Simulation summary

| formula | system | theory | result |
|---|---|---|---|
| gaseous CH2CHI | - | PBE0-D3(BJ) | d_C-H 1.08 Å; C-C distance 1.32 Å; d_C-I 2.08 Å |
| gaseous CHF2Cl | name: chlorodifluoromethane | ωB97X-D3(BJ) | C–H separation 1.090 Å; C–F distance (center to ligand) 1.343 Å; C–Cl separation 1.761 Å; θ(Cl–C–F) 110 degrees; θ(Cl–C–H) 110 degrees; F–C–F valence angle 108 degrees |
| the reactant complex of the gas-phase abstraction Mo((CH3)3CN)2(N(CH3)2)2 + H → Mo(CH3C(CH2)(CH3)N)((CH3)3CN)(N(CH3)2)2 + H2 | doublet | ωB97X-D3(BJ) | C–H distance (bond broken in the reaction) 1.10 Å; carbon-hydrogen bond order from Mayer analysis for the bond that the reaction breaks 0.96; H–H distance (bond formed in the reaction) 3.23 Å; Mayer bond index for the H-H bond formed by the reaction 0.00 |
| gaseous CH2I⁺ | singlet, cation of: iodomethyl radical | ωB97X-D3(BJ) | C–H distance (center to ligand) 1.088 Å; C–I separation 1.925 Å; H–C–H valence angle 120 degrees; θ(H–C–I) 120 degrees |